DFT results

| Formula | Symmetry | System | Theory | Remark | Result |
|---|---|---|---|---|---|
| BaPbS2O6 | P2_1/m, No. 11 | - | MS2 | doubtful: it includes the strain energy of another functional's geometry | E_form -1.7 eV/atom |
| PdAu intermetallic | R-3m, No. 166 | (10-10) slab, thickness t = 4.1 Å | DFT (PBEsol) | - | mean distance to the closest neighbouring atom 2.701 Å; slab thickness between the outermost nuclei 2.673 Å; separation of the closest pair of atoms 2.667 Å |
| wurtzite indium mononitride | - | neutral Li interstitial defect, N-rich environment, 36 atoms per supercell | PBE+D3 | doubtful: it includes the strain energy of another functional's geometry | formation energy -0.1 eV |
| tantalum tin sulfide TaSnS2 | P6_3/mmc, No. 194 | - | DFT (r2SCAN) | doubtful | electronic density of states near the Fermi level (within about 0.4 eV) 0.237 states/eV per atom |